compound; system; theory; remark; result
the reaction NH3* + F* → NH2* + HF* on Si/Ti-terminated Ti5Si3(0001); -; RPBE//rev-vdW-DF2; "not checked against measurements; the program warned about an electronic state"; surface reaction energy ΔE, each adsorbate in its own cell 1.73 eV
Si(111) with a full layer of Cl, one on each top Si atom; "etch step Cl(g) → Cl (on the site's own Si), with the surface's Si-Si and Si-Si (the named bond) parted, and Si-Cl formed (the first reaction of Cl• near the Si-Si back bond of (*Si)2SiCl2; once the site has reacted with 1 Cl2), 1.15 nm² surface cell"; RPBE//r2SCAN+rVV10; "not checked against measurements; an adsorbed atom starts beneath the surface; includes the strain of a crowded layer; its electronic state is in doubt; without the halogen atom's spin-orbit coupling"; ΔE_rxn (separated reactants → product) -2.88 eV
reaction CuI* + Al* → AlI* + Cu* on Al-terminated θ-CuAl2(001) precovered with 15.7 Al per nm²; surface cell area 1.46 nm²; RPBE//rev-vdW-DF2; "this method puts whole depositions too far uphill; the surface itself rearranges; it may split as it lands; an adsorbed state may be short-lived"; surface reaction energy ΔE, each adsorbate in its own cell -0.21 eV
*CH3CCH → *CH2CCH + *H over Ir(100); -; optB88-vdW//rev-vdW-DF2; not checked against measurements; surface reaction energy ΔE, each adsorbate in its own cell -0.09 eV
the reaction H2O* + O* → 2 OH* on Si-terminated TaSi2(10-12) precovered with 11.8 O per nm²; 1.53 nm² cell; RPBE//rev-vdW-DF2; "not checked against measurements; the surface itself rearranges; the layer rearranges into a lower form than its reference; the layer has a lower arrangement that the search missed"; surface reaction energy ΔE, each adsorbate in its own cell -1.65 eV
the reaction Al(Me-amd)(C2H5)* → Al(C2H5)* + Me-amd* on Al-terminated NiAl(100); Me-amd: N,N'-dimethylacetamidinate; rev-vdW-DF2; this method puts whole depositions too far uphill; surface reaction energy ΔE, each adsorbate in its own cell -0.11 eV
reaction HCOOH* → HCO* + OH* on Rh(111) precovered with 1.9 acac per nm²; 1.57 nm² cell, acac: acetylacetonate; RPBE//rev-vdW-DF2; not checked against measurements; surface reaction energy ΔE, each adsorbate in its own cell 0.35 eV
amorphous SnO2; reaction Sn-O + HCl → Sn-Cl + H-O of one molecule with one Sn-O bond, mean over 3 typical bonds; r2SCAN+rVV10; "this method missed its lab check on reaction energies; a learned potential made the glass; the search is unsure in glasses with a metal; many such bonds gave no path; at some sites the attacked bond doesn't fully break; at some sites it includes a lasting rearrangement of the glass"; ΔEr with respect to the isolated gas molecule and the empty glass host (exothermic if < 0) 2.19 eV
RhF4* → RhF3* + F* on C-precovered Al/Rh-terminated RhAl(110) (7.9 C/nm²); surface cell area 1.01 nm²; r2SCAN+rVV10//rev-vdW-DF2; "this method puts whole depositions too far uphill; the surface itself rearranges; the layer rearranges into a lower form than its reference; a bond is so stretched that an adsorbate may be little more than its pieces; an adsorbed state may be short-lived; the layer rearranges into a higher form than its reference, and a lower one may exist; the layer has a lower arrangement that the search missed; may include a further rebuilding of the surface; the layer is metastable"; surface reaction energy ΔE, each adsorbate in its own cell -1.86 eV
reaction cyclo[C(CH3)N(CH3)SiHN(CH3)]* → SiHN(C(CH3)(NCH3))(CH3)* on Ni(111); -; RPBE//rev-vdW-DF2; not checked against measurements; surface reaction energy ΔE, each adsorbate in its own cell -0.56 eV
elementary step HCHO(ad) → HCO(ad) + H(ad) on acac-modified Mo(110) (ligand density 2.3 nm⁻²); 1.75 nm² cell, acac: acetylacetonate; RPBE//rev-vdW-DF2; "not checked against measurements; the layer rearranges into a higher form than its reference, and a lower one may exist; the layer has a lower arrangement that the search missed"; surface reaction energy ΔE, each adsorbate in its own cell -0.50 eV
the reaction Ni(iPr-amd)* → Ni* + iPr-amd* on Ni/Si-terminated NiSi(010) (axes b < a < c); iPr-amd: N,N'-diisopropylacetamidinate; rev-vdW-DF2; this method puts whole depositions too far uphill; surface reaction energy ΔE, each adsorbate in its own cell -0.06 eV
(110)-oriented germanium in which every top surface atom carries one H atom; "etch step (*Ge)(*GeH)GeF2 + F2(g) → (*GeH)GeF3 + *GeF (F2 breaking the Ge-Ge back bond; once the site has reacted with 1 HF), 1.36 nm² surface cell"; rev-vdW-DF2//r2SCAN+rVV10; not checked against measurements; ΔE (separated reactants → product) -6.29 eV
the reaction Al(CH3)ClI* → Al(CH3)I* + Cl* on Al/Cu-terminated η2-CuAl(001) (axes b < c < a); -; rev-vdW-DF2; this method puts whole depositions too far uphill; surface reaction energy ΔE, each adsorbate in its own cell 0.22 eV
reaction Al(CH3)2(Cp)* → Al(CH3)(Cp)* + CH3* on Al-terminated D023-ZrAl3(110); -; rev-vdW-DF2; this method puts whole depositions too far uphill; surface reaction energy ΔE, each adsorbate in its own cell -0.05 eV
low-cristobalite SiO2(101) with 4.9 single silanol groups per square nanometre; "reaction O-SiMe3* + Zr(NMe2)4 → O-Zr(NMe2)3* + SiMe3(NMe2) (inhibitor's displacement; following O-H* + SiMe3(NMe2) → O-SiMe3* + HNMe2; the grafted Si is bonded to one O of the surface), 1.63 nm² surface cell"; ωB97M-V//r2SCAN+rVV10; "not checked against measurements; other bonds change too"; "reaction energy from separated reactants to separated products -2.11 eV; reaction energy excluding product desorption (separated reactants to adsorbed products) -1.48 eV"
the reaction HCOOH* → CHOH* + O* on Ru(10-15) precovered with 1.2 chd per nm²; 1.69 nm² cell, chd: 1,3-cyclohexadiene; optB88-vdW//rev-vdW-DF2; not checked against measurements; surface reaction energy ΔE, each adsorbate in its own cell -0.87 eV
CH3CH2CH2CH3(ads) → CH3CH2CH2CH2(ads) + H(ads) on Al-terminated Ni2Al3(10-11); -; rev-vdW-DF2; not checked against measurements; surface reaction energy ΔE, each adsorbate in its own cell -0.38 eV
step cyclo[C(CH3)(SiI3)CHCHCHCH]* → cyclo[C(CH3)(SiI2)CHCHCHCH]* + I* on silicon-terminated HfSi(210) (axes b < c < a); -; rev-vdW-DF2; "not checked against measurements; an adsorbate has partly split"; surface reaction energy ΔE, each adsorbate in its own cell -1.60 eV
hydroxylated wurtzite ZnO(0001), with 5.6 bridging OH per nm²; etch step *Zn + *OH + HF(g) + HF(g) → *Zn-F + HF(g) + H2O(g) (HF turning OH into H2O, with a second HF as the proton's relay), 1.08 nm² cell; r2SCAN+rVV10; "not checked against measurements; the polar slab has an unscreened field"; "reaction energy from separated reactants to separated products -0.43 eV; reaction energy from separated reactants to separated products at the most favorable site found -0.50 eV"
Re(0001) with 1.0×10¹⁴ O/cm² on its terrace; etch step *Re + *O → ReO(g) (the Re is an adatom, and takes O from the terrace), 1.05 nm² surface cell; r2SCAN+rVV10; "not checked against measurements; the open-shell product is less sure"; "ΔE_rxn (to separated products) 7.31 eV; ΔE_des of the gaseous product 6.11 eV; desorption energy of the gaseous product from its lowest adsorbed form found 6.34 eV"
elementary step *CH3CHC → *CH2CHC + *H on tetragonal-phase MoSi2(110) with mixed Mo/Si termination; -; RPBE//rev-vdW-DF2; not checked against measurements; surface reaction energy ΔE, each adsorbate in its own cell 0.37 eV